DFT results

At the r2SCAN level, the strontium yttrate (130) surface (Cmcm) (top layer SrO, then 2 O) shows a γ_surf of 0.9 J/m².
According to r2SCAN, interstitial As diffusion in zinc telluride (q=-1) (remark: this method missed its lab check) has an E_mig for diffusion in three dimensions of 0.39 eV.
At the HSE06 level, the complex formed by a substitutional As impurity at the Si site and a substitutional As impurity at the Si site in low quartz (silicon(IV) oxide) (remark: the host may rearrange around As_Si–As_Si(0)) shows a binding energy Eb (isolated defects minus complex) for Fermi energy at mid-gap of 1.00 eV and a binding energy Eb (isolated defects minus complex) for neutral pair from neutral constituents of 2.11 eV.
According to HSE06, a Zn interstitial in ordered Cd₀.₂₅Zn₀.₇₅Se (Amm2) (remark: further charges may be stable) has a (2+/+) thermodynamic transition level above the valence band edge of 1.95 eV, a (2+/+) thermodynamic transition level below the conduction band edge of 0.08 eV, a (+/0) thermodynamic transition level above the valence band edge of 2.01 eV and a (+/0) thermodynamic transition level below the conduction band edge of 0.02 eV.
According to r2SCAN, the (001) surface of CaLaCuSe2S (Cmcm) (ending in half a plane of CaCuS over Se) has an outward relaxation of surface Ca atoms relative to the slab center of -0.87 Å, an outward relaxation of surface S atoms relative to the slab center of -0.09 Å and an outward relaxation of surface Cu atoms relative to the slab center of -0.27 Å.
At the r2SCAN+rVV10 with HSE06 band edges level, N on Te's site in KAgHfTe2Se (P21/m) (site 2e at 0.41 0.25 0.63, in the growth that favours it most) shows a defect formation energy at mid-gap of 1.48 eV.
At the r2SCAN with HSE06 band edges level, a Sb antisite on the F site in SrMgSbF (P4/nmm) (in the growth that favours it most) shows a defect formation energy at mid-gap of 3.38 eV.
At the r2SCAN with HSE06 band edges level, a substitutional Fe impurity at the Ta site in Sr₃Ta₆Si₄O₂₆ (P-62m) (remark: further charges may be stable) shows an unpaired electron count at charge +2 of 5, an unpaired electron count at charge 0 of 3, an unpaired electron count at charge -1 of 4, an unpaired electron count at charge -2 of 5 and an unpaired electron count at charge -3 of 4.
According to r2SCAN+rVV10 with HSE06 band edges, a vacant S site in P₂TeS₆ (R3) (site 9b at 0 0.68 0.14, in the growth that favours it most) (remark: From another starting structure this defect rearranged the whole cell, so a lower form exists, its energies are upper limits, and its levels may be wrong) has an E_f(q = +2, EF = E_VBM) of 0.35 eV, an E_f(q = +1, EF = E_VBM) of 0.91 eV, an E_f(q = 0, EF = E_VBM) of 0.85 eV, an E_f(q = -1, EF = E_VBM) of 1.80 eV and an E_f(q = -2, EF = E_VBM) of 2.78 eV.
According to r2SCAN with HSE06 band edges, a substitutional Ba impurity at the Cs site in Cs₂UO₂(P₂O₇) (Pmmn) (site 4e at 0.25 0.07 0.48) (remark: further charges may be stable) has a (+/0) thermodynamic transition level above the valence band edge of 2.93 eV and a (+/0) thermodynamic transition level below the conduction band edge of 1.42 eV.
According to r2SCAN+U, a neutral La vacancy in LaNiO3 (R-3c) (La-rich) has an energy of formation of 12.4 eV.
According to r2SCAN with HSE06 band edges, Ti on Mg's site in MgTi2O2(PO4)2 (P21/c) (remark: further charges may be stable) has an emission FWHM at 300 K for hole capture in charge state +1 of 0.70 eV.
At the r2SCAN level, the Ti₆AuGa (110) surface (Pm-3) (top layer half a plane of Ti, then 2 Ti and AuGa) shows a γ_surf of 2.2 J/m².
At the r2SCAN+rVV10 with HSE06 band edges level, a vacant Ga site in LaGaTe₂ (P2₁/m) (in the growth that favours it most) shows an E_f(q = +3, EF = E_VBM) of 1.29 eV, an E_f(q = 0, EF = E_VBM) of 1.02 eV and an E_f(q = -1, EF = E_VBM) of 1.03 eV.
At the r2SCAN level, the (0001) surface of Tl (P63/mmc) (ending in Tl over Tl) shows a work function Φ of 3.6 eV. Measurements on Tl (hcp, P63/mmc) find a work function of 3.7 eV.
According to HSE06, the BeGeP₂ (110) surface (I-42d) (top layer P, then BeGe, from the bulk band edges) has a VBM depth below vacuum of 5.8 eV.